Calculated properties

## TiNb5Sb2 (space group P-4m2)
r2SCAN meta-GGA results
colour CIELAB (L*): 80
colour CIELAB (a*): -1
colour CIELAB (b*): 2
colour CIELAB (C*): 2

## Zr₃ZnN (space group Pm-3m, cubic)
r2SCAN meta-GGA results
absorption of a small sphere in water (400 to 700 nm): 11 μm²/μm³
absorption of a small sphere in water (700 to 1350 nm): 5.1 μm²/μm³

## AgCu(SeO4)2 (space group P-1)
r²SCAN+U results
electrons per atom (filled shells, Ag 4d): 9.4
band centre from the valence band top (filled shells, Ag 4d): -2.83 eV
electrons per atom (filled shells, Cu 3d): 9.2
band centre from the valence band top (filled shells, Cu 3d): -3.58 eV
electrons per atom (filled shells, Se 4p): 1.4
band centre from the valence band top (filled shells, Se 4p): -6.24 eV

## Sr₂Pb₃O₈ (space group C2/m, monoclinic)
r2SCAN meta-GGA results
bulk modulus: 94 GPa

## TlCdPuTe3 (space group Cmcm)
r²SCAN+rVV10 results
field gradient Vzz (Tl): -4.42 ×10²¹ V/m²
field gradient's asymmetry (Tl): 0.02
field gradient Vzz (Cd): -4.75 ×10²¹ V/m²
field gradient's asymmetry (Cd): 0.45

## Au₇As (space group Fm-3m, cubic)
r2SCAN meta-GGA results
interband ε2 (0.5 eV): 52
interband ε2 (0.75 eV): 68
interband ε2 (1 eV): 60
interband ε2 (1.25 eV): 38
interband ε2 (1.5 eV): 30
interband ε2 (2 eV): 17

## Y5Ir4Ag (space group P4/mmm)
r2SCAN meta-GGA results
sizes of spin moments (with spin-orbit coupling, Ir): 0.22 μB

## Ba₂InSn₇ (space group P-4m2, tetragonal)
r2SCAN meta-GGA results
energy of formation: -0.3 eV/atom

## Sr₂SnGeN (space group P2₁/m, monoclinic)
r²SCAN+rVV10 results
unscreened plasma energy of free electrons: 2.23 eV
least unscreened plasma energy over polarisations: 0.63 eV
lowest plasmon: 0.78 eV
width of clear window above plasmon: 0.00 eV
sunlight absorbed by an opaque piece: 64 %
daylight through a 10 nm film: 38 %

## NiB2S4O16 (space group C2/c)
r²SCAN+U results
electron mass (along b): 2.7 m_e

## RbInBiH (space group R3m, rhombohedral)
r²SCAN+rVV10 shifted to the HSE06 gap results
refractive index at 589 nm (across c): 3.42
refractive index at 589 nm (along c): 2.75

## FrBrCl (space group I4/mmm, tetragonal)
r²SCAN+rVV10 shifted to the HSE06 gap results
theoretical onset above band gap: 0.00 eV
onset of direct absorption at 10 per μm: 3.31 eV
direct absorption at 589 nm: 0.00 per μm
efficiency of an ideal solar cell 0.5 μm thick by direct absorption: 2.3 %

## Zr₁₀WSb₅ (space group I422, tetragonal)
r2SCAN meta-GGA results
remark: metallic, and in good metals electrons carry most of the heat
bulk over shear modulus: 2.05
longitudinal sound speed: 4.94 km/s
transverse sound speed: 2.68 km/s
mean sound speed: 2.99 km/s
Debye temperature: 318 K
minimum lattice thermal conductivity: 0.73 W/(m K)

## MnNbVO₆ (space group Pca2₁, orthorhombic)
r²SCAN+U results
theoretical least direct gap: 1.44 eV

## Ni₂VGe (space group P2₁/m, monoclinic)
r2SCAN meta-GGA results
bulk modulus: 159 GPa

## Ti₄Mo₃Zn (space group Pmmm, orthorhombic)
r2SCAN meta-GGA results
absorption of a small sphere in water (400 to 700 nm): 12 μm²/μm³
absorption of a small sphere in water (700 to 1350 nm): 4.4 μm²/μm³